compound & space group & system & functional & result \\
\hline
intermetallic CaMgNi$_2$In$_4$ & Amm2 & (010) slab, 6.3 Å thick film & r²SCAN & density of states within about 0.2 eV of the Fermi level 0.587 states/eV per atom \\
La2Y2Ge2O & I4/mmm & (100) surface, 6.8 Å film & r²SCAN & density of states within about 0.2 eV of the Fermi level 0.903 states/eV per atom \\
Sc$_3$FeIn$_3$Ge$_2$ (scandium iron indium germanide) & P$\bar{6}$2m & - & PBEsol & density of states within about 0.2 eV of the Fermi level 0.412 states/eV per atom; shear modulus (Hill average) 54.37 GPa; Young's modulus (Hill average) 136.9 GPa; elastic constant C11 164.1 GPa; elastic constant C12 61.64 GPa; elastic constant C13 66.92 GPa \\
As$_2$Sc$_3$Se & Immm & (010) slab, 10.8 Å thick film & optB88-vdW & density of states within about 0.2 eV of the Fermi level 0.301 states/eV per atom \\
CrRh$_2$Te$_4$ (chromium rhodium telluride) & C2/m & (001) slab, 5.9 Å thick film & r²SCAN & density of states within about 0.2 eV of the Fermi level 0.689 states/eV per atom; spin polarisation near the Fermi level 19.02 %; largest spin moment on one atom 2.893 μB \\
BaIrO$_3$ (barium iridium oxide) & P6$_3$mc & (10$\bar{1}$0) slab, 4.9 Å thick film & HSEsol & density of states within about 0.2 eV of the Fermi level 0.281 states/eV per atom \\
intermetallic Hf$_2$Nb$_2$Zn & I4/mmm & (110) slab, 9.4 Å thick film & optPBE-vdW & density of states within about 0.2 eV of the Fermi level 1.050 states/eV per atom \\
intermetallic AgIn & P6/mmm & (10$\bar{1}$0) slab, 18.1 Å thick film & r2SCAN+SOC & density of states within about 0.2 eV of the Fermi level 0.383 states/eV per atom \\